compound & case & theory & remark & thermochemical threshold energy at 0 K [eV] \\
\hline
loss of H⁻ from CH$_2$SH on gas-phase electron attachment to leave neutral H$_2$CS & parent molecule: sulfanylmethyl radical & r2SCAN-D4//ωB97X-D3(BJ) & not checked against measurements & 1.41 \\
the gas-phase dissociative ionization e⁻ + As(OMe)2 → As(OMe)⁺ + OCH3 + 2 e⁻ & - & r2SCAN-D4//ωB97X-D3(BJ) & not checked against measurements & 10.94 \\
reaction Ir(CO)(N$_2$)(g) + e⁻ → Ir(N$_2$)⁻(g) + CO⁺(g) + e⁻ & - & CCSD(T)//ωB97X-D3(BJ) & not checked against measurements; a ground state's spin is unsure & 15.44 \\
the gas-phase dissociative electron attachment e⁻ + SnO → Sn⁻ + O & - & r2SCAN-D4//ωB97X-D3(BJ) & not checked against measurements & 4.08 \\
neutral loss of OH on electron ionization of gaseous MgBr(OH) (products: MgBr⁺ + OH + 2 e⁻) & - & B2GP-PLYP-D3(BJ)//ωB97X-D3(BJ) & not checked against measurements & 12.21 \\
gas-phase ion-pair formation e⁻ + SiH3(NEt2) → SiH2(NEt2)⁺ + H⁻ + e⁻ & - & B2GP-PLYP-D3(BJ)//ωB97X-D3(BJ) & not checked against measurements & 9.21 \\
neutral loss of OH on electron ionization of gaseous SnF$_2$(OH) (products: SnF$_2$⁺ + OH + 2 e⁻) & - & PBE0-D3(BJ)//ωB97X-D3(BJ) & not checked against measurements & 12.54 \\
the gas-phase dissociative electron attachment e⁻ + NH2OH → HONH + H⁻ & parent molecule: hydroxylamine & B2GP-PLYP-D3(BJ)//ωB97X-D3(BJ) & not checked against measurements & 2.97 \\
gas-phase dissociative ionization e⁻ + MoCl3(NEt2) → MoCl3 + NEt2⁺ (rearranged) + 2 e⁻ & - & PBE0-D3(BJ)//ωB97X-D3(BJ) & not checked against measurements & 8.02 \\
loss of Br⁻ from MoOBr$_3$ on gas-phase electron attachment to leave neutral MoOBr$_2$ & - & B2GP-PLYP-D3(BJ)//ωB97X-D3(BJ) & not checked against measurements & -0.26 \\
gas-phase dissociative electron attachment e⁻ + TiF2(NMe2) → TiF(NMe2)⁻ + F & - & r2SCAN-D4//ωB97X-D3(BJ) & not checked against measurements & 6.20 \\
gas-phase dissociative electron attachment e⁻ + Mo(NtBu)2(OH) → Mo(NtBu)2 + OH⁻ & - & ωB97M-V//ωB97X-D3(BJ) & not checked against measurements; a ground state's spin is unsure & 3.12 \\
gas-phase dissociative electron attachment e⁻ + GaMe(NMe2)2 → GaMe(NMe2) + NMe2⁻ & - & r2SCAN-D4//ωB97X-D3(BJ) & not checked against measurements & 2.51 \\
dissociative (e,2e) reaction of gas-phase AlCl2(NSi2H6) leading to atomic Cl and rearranged AlCl(NSi2H6)⁺ & - & PBE0-D3(BJ)//ωB97X-D3(BJ) & not checked against measurements & 11.79 \\
dissociative electron ionisation of an isolated GaCl molecule (products: Ga, Cl⁺, 2 e⁻) & - & r2SCAN-D4//ωB97X-D3(BJ) & not checked against measurements & 17.83 \\
gas-phase dissociative electron attachment e⁻ + SnMe3(GeH3) → SnMe3⁻ + GeH3 & - & B2GP-PLYP-D3(BJ)//ωB97X-D3(BJ) & not checked against measurements & 1.31 \\
neutral loss of OH on electron ionization of gaseous P(OH)$_3$ (products: P(OH)$_2$⁺ + OH + 2 e⁻) & - & ωB97M-V//ωB97X-D3(BJ) & not checked against measurements & 11.53 \\
gas-phase ion-pair formation e⁻ + AsMe2(NCO) → AsMe(NCO)⁺ + CH3⁻ + e⁻ & - & r2SCAN-D4//ωB97X-D3(BJ) & not checked against measurements & 10.62 \\
dipolar dissociation (DD) channel e⁻ + (CF$_3$)$_2$CO → F⁻ + [CF$_3$C(O)CF$_2$]⁺ + e⁻ (gas phase) & parent molecule: hexafluoroacetone & PBE0-D3(BJ)//ωB97X-D3(BJ) & not checked against measurements & 10.96 \\
gas-phase dissociative electron attachment e⁻ + BCl2(NEt2) → BCl(NEt2)⁻ + Cl & - & B2GP-PLYP-D3(BJ)//ωB97X-D3(BJ) & not checked against measurements & 4.65 \\
the gas-phase dissociative electron attachment e⁻ + SiHFCl → SiHF + Cl⁻ & - & B2GP-PLYP-D3(BJ)//ωB97X-D3(BJ) & not checked against measurements & -0.11 \\
gas-phase dissociative ionization e⁻ + Mo(EtCp)(CO)2(NO) → Mo(EtCp)(CO)(NO) + CO⁺ + 2 e⁻ & - & ωB97M-V//ωB97X-D3(BJ) & not checked against measurements & 16.24 \\
gas-phase dissociative ionization e⁻ + Sn(OH)(dmamp) → Sn(dmamp)⁺ + OH + 2 e⁻ & dmamp: 1-dimethylamino-2-methyl-2-propoxo & r2SCAN-D4//ωB97X-D3(BJ) & not checked against measurements & 9.47 \\
gas-phase dissociative electron attachment e⁻ + GeMe2(OMe) → GeMe(OMe)⁻ + CH3 & - & ωB97M-V//ωB97X-D3(BJ) & not checked against measurements & 1.16 \\
the gas-phase dissociative electron attachment e⁻ + NbO(OMe) → NbO + OCH3⁻ & - & CCSD(T)//ωB97X-D3(BJ) & not checked against measurements; some of this molecule's thresholds have a large triples correction & 2.69 \\
the gas-phase dissociative ionization e⁻ + SbH2I → SbH2⁺ + I + 2 e⁻ & - & B2GP-PLYP-D3(BJ)//ωB97X-D3(BJ) & not checked against measurements & 10.72 \\
the gas-phase ion-pair formation e⁻ + AlMe2I → AlMeI⁺ + CH3⁻ + e⁻ & - & ωB97M-V//ωB97X-D3(BJ) & not checked against measurements & 10.13 \\
gas-phase dissociative ionization e⁻ + WO(NMe2)2 → W(NMe2)2 + O⁺ + 2 e⁻ & - & B2GP-PLYP-D3(BJ)//ωB97X-D3(BJ) & not checked against measurements; a ground state's spin is unsure & 21.81 \\
gas-phase dissociative ionization e⁻ + Al(iPr)Cl2 → AlCl2⁺ + iPr + 2 e⁻ & - & r2SCAN-D4//ωB97X-D3(BJ) & not checked against measurements & 10.74 \\
gas-phase ion-pair formation e⁻ + Hf(vinyl)(OMe)3 → Hf(vinyl)(OMe)2⁺ + OCH3⁻ + e⁻ & - & ωB97M-V//ωB97X-D3(BJ) & not checked against measurements & 9.51 \\
gas-phase DEA reaction HfOBr$_2$ + e⁻ → HfOBr⁻ + Br & - & ωB97M-V//ωB97X-D3(BJ) & not checked against measurements & 2.29 \\
gas-phase DEA reaction SiBr$_3$I + e⁻ → SiBr$_3$⁻ + I & - & CCSD(T)//ωB97X-D3(BJ) & not checked against measurements & -0.20 \\